## A15 Mo3Si (Pm-3n)
r2SCAN results
net magnetic moment: 0.00 μB per atom

## AlPaTiO6 (P312)
r2SCAN results
net magnetic moment: 0.00 μB per atom

## Cr1 La1 O3 (R3̄c, rhombohedral)
r2SCAN+U results
net magnetic moment: 0.00 μB per atom

## C3 O4 Ti6 (R3̄m, rhombohedral)
r2SCAN results
net magnetic moment: 0.00 μB per atom

## O3 Rb1 Te1 Tl1 (Pmn2₁, orthorhombic)
r2SCAN results
net magnetic moment: 0.00 μB per atom

## La1 Ru1 Sn1 (Pnma, orthorhombic)
r2SCAN results
net magnetic moment: 0.00 μB per atom

## Br4 Cs2 Sr1 (I4̄2d, tetragonal)
r2SCAN+rVV10 results
net magnetic moment: 0.00 μB per atom

## N1 Zr2 (P4₂/mnm, tetragonal)
r2SCAN results
net magnetic moment: 0.00 μB per atom